DFT results

[ωB97X-D3(BJ)] Ti(CH₃)Cl₃ + SiH₃N(CH₃)₂ → Ti(N(CH₃)₂)Cl₃ + SiH₃CH₃ (ligand exchange, gas phase): Ti-C distance (reacting bond in the first reactant) = 2.01 Å, Ti-C Mayer bond order (reacting bond in the first reactant) = 1.20, Hirshfeld charge on the Ti in the first reactant = 0.45 e, Si-N distance (reacting bond in the second reactant) = 1.72 Å, Si-N Mayer bond order (reacting bond in the second reactant) = 1.11, Hirshfeld charge on the Si in the second reactant = 0.34 e